Simulation summary

| compound | symmetry | system | expt. | method | remark | result |
|---|---|---|---|---|---|---|
| (010) CoGa2 surface | Fddd | d_slab = 8.7 Å | - | AM05 | - | work function 4.37 eV |
| CoSn2 | I4/mcm | Cr-on-Co substitution, 1 in every 8 substituted | - | HSE06 hybrid DFT | - | spin polarization near the Fermi level 14.84 %; total spin magnetic moment of the cell 11.66 μ_B; maximum local spin moment 3.866 μ_B |
| TiNi3Zn2 | P-3m1 | - | - | r²SCAN+rVV10 | - | electronic density of states near the Fermi level (within about 0.4 eV) 0.658 states/eV per atom |
| Zr3Fe2Au | - | (101) film, about 9 Å thick (on the ordered crystal's own axes), with Mn for the outermost Fe | - | DFT (PBEsol) | - | electronic density of states near the Fermi level (within about 0.2 eV) 1.067 states/eV per atom; spin polarization near the Fermi level 0.24 %; maximum local spin moment 3.534 μ_B |
| V3Mo5 | P4/mmm | - | - | r2SCAN meta-GGA | - | lattice constant a 3.085 Å; unit-cell edge length c 12.32 Å |
| ordered Cd0.75Hg0.25Se | Amm2 | - | - | Stillinger-Weber (force field) | - | Voigt–Reuss–Hill shear modulus 27.82 GPa; aggregate Young's modulus Y (VRH) 71.03 GPa; ν_H 0.277; polycrystalline longitudinal sound velocity 3.760 km/s; aggregate shear-wave velocity V_S 2.089 km/s; Θ_D (elastic) 228.7 K |
| SrCa5Pt3Li3 | Cm | - | - | r²SCAN-L | doubtful: it includes the strain energy of another functional's geometry | E_f -0.54 eV per atom |
| CuSnSbSe3 | P21/m | - | - | r2SCAN meta-GGA | - | lattice constant a 8.779 Å; unit-cell parameter b 3.981 Å; unit-cell edge length c 9.003 Å |
| WPd2 | I4/mmm | - | - | DFT (PBEsol) | - | electronic density of states near the Fermi level (within about 0.4 eV) 0.673 states/eV per atom |
| MoNi7 | P-6m2 | neutral vacant Ni site (site 3 of 3), Mo-rich limit, 24-atom supercell | - | HSE06 hybrid DFT | doubtful: it includes the strain energy of another functional's geometry | defect formation enthalpy ΔH_f 1.74 eV |
| SrThBr6 | - | S-on-Br substitution (next to 2 Th) in a sheet, 1 in every 24 substituted | - | r2SCAN meta-GGA | doubtful | electron affinity χ 6.09 eV |
| MgGa2Te4 | I-4 | Ca substituting for Mg, 1 in 5 | - | r2SCAN meta-GGA | - | energy of substitution -0.91 eV |
| Y6BiSe5 | C2/m | - | - | r2SCAN meta-GGA | - | lattice constant a 7.166 Å; unit-cell parameter b 12.42 Å; unit-cell edge length c 7.204 Å |
| ScTiCu4GaAl | P4/mmm | neutral Ga-on-Al antisite, 32-atom cell | - | EV93 | - | electronic density of states near the Fermi level (within about 0.4 eV) 0.318 states/eV per atom |
| HfPt2Pb | P4/mmm | - | - | DFT (PBEsol) | - | atomic volume 18.7 A^3/atom |
| (11-20) CaIn2 surface | P63/mmc | d_slab = 4.9 Å | - | DFT (PBEsol) | - | electronic density of states near the Fermi level (within about 0.2 eV) 0.802 states/eV per atom |
| Pt3TeS5 | Cm | - | - | r²SCAN+D3(BJ) | - | E_f -0.47 eV per atom |
| CoPd2 | Immm | (001) surface, 12.1 Å film | - | BEEF-vdW | - | surface energy per unit area 1.60 J m-2 |
| BaH2O7Cl2 | C2/c | - | formation enthalpy = -1066 kJ/mol (298 K) | HSE06 hybrid DFT | - | E_f -0.83 eV per atom |
| VMo11 | - | film with its surfaces parallel to the (001) planes, ≈13-Å-thick layer, film plane {110} in the underlying cubic frame | - | DFT (PBEsol) | - | work function 4.65 eV |
| Pd5SnGe | P4/mmm | - | - | DFT (PBEsol) | - | electronic density of states near the Fermi level (within about 0.4 eV) 0.210 states/eV per atom |
| (110) CaSiN2 surface | I-42d | d_slab = 5.5 Å | - | MS1 | - | electron affinity χ 1.51 eV |
| CrZn3Ir5 | Imm2 | - | - | SevenNet-0 (machine-learned potential) | - | Voigt–Reuss–Hill shear modulus 32.86 GPa; aggregate Young's modulus Y (VRH) 93.25 GPa; maximum zone-centre vibrational frequency of the computational cell 212.8 cm^-1; E_mix (ref. CrIr8 and CrZn8, both I4/mmm) -36.05 meV/atom; ν_H 0.419; polycrystalline longitudinal sound velocity 3.845 km/s |
| Mo3Ga4 | Immm | - | - | SevenNet-0 (machine-learned potential) | - | atomic volume 15.3 A^3/atom |